Calculated properties

Calculations on orthorhombic Ni-Au-Sn compound NiAuSn₈ (C222, #21) with r2SCAN meta-GGA yield a density of electronic states g(E) within roughly 0.2 eV on either side of the Fermi level of 0.373 states/eV per atom.
Calculations on tetragonal LiAlSe₂ (lithium aluminum selenide) (I4̄2d, #122) with GGA-PBEsol yield a volume per atom of 23.1 Å³ per atom.
With PET-OMat-S (machine-learned potential), we obtain for trigonal Be₄Hg₂Se₃Te₃ (P3m1, #156) a softest optical mode frequency at q = 0 (negative if unstable) of 17.33 1/cm.
With B3LYP, we obtain for rhombohedral BiSc₂SbO₆ (R3, #146) a calculated direct band gap of 4.826 eV.
With HSE06 hybrid DFT, we obtain for Hf4Ir3Au (Pm) a density of electronic states g(E) within roughly 0.2 eV on either side of the Fermi level of 0.460 states/eV per atom.
With DFT-LDA, we obtain for rhombohedral SrPbH₆ (strontium lead hydride) (R3̄, #148) (remark: doubtful) a volume per atom of 11.2 Å³ per atom.
With r2SCAN meta-GGA, we obtain for Ga2TaSbO8 (Cmmm) (at 6 GPa) a calculated direct band gap of 2.489 eV.
With HSEsol, we obtain for cubic Pb₃ZnS₄ (lead zinc sulfide) (P4̄3m, #215) (cell parameters taken from Pb₃ZnSe₄) a calculated electronic band gap of 0.85 eV.
Calculations on Mn3FeNi2 (P4/mmm) with vdW-DF-cx yield a density of electronic states g(E) within roughly 0.2 eV on either side of the Fermi level of 0.980 states/eV per atom, a spin polarization P close to the Fermi level of 7.64 % and a maximum spin magnetic moment on a single atom of 3.440 Bohr magnetons.
With r2SCAN meta-GGA, we obtain for GdNbO4 (C2/c) (+3% biaxial strain in the (001) plane, other dimensions held) a maximum spin magnetic moment on a single atom of 6.950 Bohr magnetons, a strain energy of 18.39 meV/atom and an average of the two in-plane principal stresses (tension taken as positive) of 7.114 GPa.
Calculations on hexagonal Zr₆GeSb₂ (P6̄2m, #189) (ordered P6̄2m structure with 42% unlike-atom pairs) with rSCAN (remark: doubtful: it includes the strain energy of another functional's geometry) yield an energy per atom referenced to the P6̄2m-ordered phase with 50% unlike pairs of 79.72 meV/atom.
With r2SCAN+D3(BJ), we obtain for monoclinic Hf₂SnSSe₅ (Cm, #8) an average distance from the Sn site to its 6 nearest neighbors of 2.686 angstrom.
Calculations on B1 HfN with r2SCAN meta-GGA yield a density of electronic states g(E) within roughly 0.2 eV on either side of the Fermi level of 0.298 states/eV per atom and an avg. Fermi velocity v_F of 11.05 10⁵ m/s.
Calculations on orthorhombic Lu-Ni-In compound LuNiIn₂ (Cmcm, #63) (+2.4% isotropic strain within the (001) plane) with GGA-PBEsol yield a density of electronic states g(E) within roughly 0.2 eV on either side of the Fermi level of 0.407 states/eV per atom, a strain energy of 7.535 meV/atom and an average of the two in-plane principal stresses (tension taken as positive) of 2.541 GPa.
With GGA-PBEsol, we obtain for CaNiO (P42/mmc) (on the lattice of CaNiN) a magnetization M of 0.00 μB per atom.
With r2SCAN+D3(BJ), we obtain for trigonal Mo₃S₅Se (P3m1, #156) a unit-cell edge length a of 3.193 angstrom, a c of 18.57 angstrom, a calculated density of 5.341 g/cc and an avg. NN distance r_NN of 2.415 angstrom.
With PET-OMat-S (machine-learned potential), we obtain for NbPSe (P4/nmm) a softest optical mode frequency at q = 0 (negative if unstable) of 68.96 1/cm.
With HSE06+D3, we obtain for PF3 (Ama2) (-1.5% biaxial strain in the (100) plane) a unit-cell edge length a of 8.096 angstrom, a lattice parameter b of 8.013 angstrom, a c of 4.406 angstrom, a calculated density of 2.044 g/cc, an avg. NN distance r_NN of 1.576 angstrom and a shortest P nearest-neighbour distance of 1.576 angstrom.
Calculations on Ag4Al3 (I4mm) (+2.4% biaxial strain in the (001) plane) with r2SCAN meta-GGA yield a density of electronic states g(E) within roughly 0.2 eV on either side of the Fermi level of 0.395 states/eV per atom and an average of the two in-plane principal stresses (tension taken as positive) of 1.631 GPa.
With PET-MAD-S 1.6 (machine-learned potential), we obtain for rhombohedral Bi₃In₃Se₇S (R3m, #160) a volume per atom of 30.3 Å³ per atom.
With HSE06 hybrid DFT, we obtain for monoclinic ZnMgSe₂ (zinc magnesium selenide) (Cm, #8) (Pm-ordered) a calculated electronic band gap of 2.72 eV.
With r2SCAN meta-GGA, we obtain for tetragonal Ta-Mn-Ga compound TaMnGa (I4mm, #107) (remark: doubtful) a formation energy per atom of -0.08 eV/atom.
Calculations on tetragonal Mn₂Co₄AlGe (manganese cobalt aluminum germanide) (P4/mmm, #123) with WC yield a density of electronic states g(E) within roughly 0.2 eV on either side of the Fermi level of 0.409 states/eV per atom, a spin polarization P close to the Fermi level of 93.65 % and a maximum spin magnetic moment on a single atom of 2.766 Bohr magnetons.
With LC-ωPBE, we obtain for Sr4N2HBr (R-3m) a calculated direct band gap of 7.988 eV.